Simulation summary

compound  space group  case  method  remark  result
cubic vacancy-ordered double perovskite rubidium hexaiodostannate(IV)  -  -  HSE06 + SOC  -  intrinsic carrier density at room temperature 2.2e+14 cm⁻³; intrinsic carrier density at 600 K 1.6e+17 cm⁻³; intrinsic carrier density at 900 K 2e+18 cm⁻³
rhombohedral Mn3PdO8  R-3m  -  r2SCAN+U+rVV10  -  cv at 298 K 0.515 kJ/(kg K)
Li4Ga3Si3O12Br sodalite  -  -  r²SCAN  signs depend on the cell's orientation  r41 Pockels coefficient -0.68 pm/V
Sr2LaRuO6  P21/c  -  r²SCAN  -  average on-site force constant of Sr 99 N/m; average on-site force constant of La 210 N/m; average on-site force constant of Ru 523 N/m; average on-site force constant of O 152 N/m
CuZnSnO4  Imma  -  r²SCAN  -  magnetization M 0.00 μ_B/atom
cubic tungsten mononitride (WN)  Pm-3m  -  PBEsol + SOC  -  Tc using a Morel–Anderson pseudopotential μ* of 0.10 3.5 K; Tc using a Morel–Anderson pseudopotential μ* of 0.16 1.3 K
orthorhombic Ba2CdAs2  Cmc2_1  -  r2SCAN and r2SCAN+rVV10  -  high-frequency dielectric constant 9.44; ionic dielectric constant 7.63; refractive index 3.07; birefringence δ 0.060; reflectance in the transparent region below the gap 0.259; optical polarizability 28.4 Å³ per formula unit
rhombohedral ordered SrTe0.5Se0.5  R-3m  -  r2SCAN+rVV10  -  cv at 298 K 0.255 kJ/(kg K)
NaNbO2  P63/mmc  at 300 K  r²SCAN  -  v_median of heat carriers along the axis of largest κ 3.4 km s⁻¹; median τ of heat-carrying phonons along the κ_max direction 9.8 ps
rhombohedral AgBi2RhO6  R3  mobile holes (h⁺)  r2SCAN + SOC  The undoped crystal's own electrons and holes change the coefficient by 10 μV/K or more up to 10¹⁹ per cm³ at 300 K, up to 10²⁰ at 600 K and up to 10²¹ at 900 K, and the second set's often at heavier doping and lower temperature too. Those values, of which some even have their sign reversed, hang on the gap, and on giving electrons and holes the same relaxation time. r2SCAN usually makes a gap too narrow. HSE06 gives these bands a gap of 0.86 eV  peak relaxation-time-normalized power factor at room temperature 19 ×10¹⁰ W/(m K² s); peak relaxation-time-normalized power factor at 600 K 31 ×10¹⁰ W/(m K² s); peak relaxation-time-normalized power factor at 900 K 24 ×10¹⁰ W/(m K² s)
triclinic Zr7O11N2  P1  -  r²SCAN  signs depend on the cell's orientation  electronic contribution to the electro-optic coefficient r33 -0.56 pm/V; electronic contribution to the electro-optic coefficient r23 0.15 pm/V; electronic contribution to the electro-optic coefficient r13 0.19 pm/V; electronic contribution to the electro-optic coefficient r51 0.19 pm/V; electronic contribution to the electro-optic coefficient r11 0.08 pm/V; electronic contribution to the electro-optic coefficient r42 0.15 pm/V
face-centered cubic aluminium  -  -  r²SCAN  -  Al RMS displacement per axis at 0 K 0.055 angstrom